ZrTi2PtSi4 (Pm, No. 6) (+1.6% biaxial strain in the (001) plane) was studied in r²SCAN, where its DOS near EF (about ±0.2 eV) equals 0.481 states/eV per atom, its total energy per atom referenced to zero strain equals 5.589 meV/atom and its mean in-plane stress σ∥ (positive = tensile) equals 3.441 GPa. Within r²SCAN, MgCd3S2Se2 (R-3m, No. 166) is found to have an E_form of -0.91 eV atom⁻¹. Within r²SCAN, post-aragonite CaCO3 (Pmmn, No. 59) (at 4 GPa) (remark: doubtful) is found to have a directional harmonic mean hole mass ⟨1/mh*⟩⁻¹ of 1.382 mₑ. Within SevenNet-l3i5 (machine-learned potential), YAgO2 (R-3m, No. 166) (remark: without LO-TO splitting) is found to have a top zone-centre optical mode of 569 cm-1. Within SevenNet-0 (machine-learned potential), Ta4IrMg3 (Pmmm, No. 47) is found to have a wavenumber of the lowest-lying optical phonon at the Brillouin zone centre (negative if imaginary) of -64.09 cm-1. Within HSE06, Cu2Ni3Sn2 (Cm, No. 8) is found to have a DOS near EF (about ±0.2 eV) of 0.443 states/eV per atom. Within r²SCAN, Sc2ZnCoGa4 (Amm2, No. 38) is found to have a theoretical density of 6.441 g/cm3, a mean nearest-neighbour distance of 2.536 Å, a lattice constant a of 6.461 Å, a lattice parameter b of 4.064 Å, a unit cell dimension c of 9.683 Å and an average nearest-neighbor distance at the 9-coordinate Zn site of 2.645 Å. Within PET-OMat-S+D3(BJ) (machine-learned potential), TeAsBr (P3m1) is found to have an average volume per atom of 28.4 Å³ per atom. C16H4Br4N4 (P-1, No. 2) (+2.4% biaxial strain in the (100) plane) was studied in rVV10, where its average volume per atom equals 13.7 Å³ per atom. Within LDA, Cu2CoSnS4 (Fmm2) (-3% uniaxial strain along [010]) is found to have a maximum local spin moment of 1.622 Bohr magnetons. Bi2RuFeO6 (R-3m, No. 166) was studied in PBEsol, where its net magnetization equals 0.60 μB per atom. ZnGa2Se4 (Fd-3m, No. 227) was studied in N12, where its average volume per atom equals 21.5 Å³ per atom.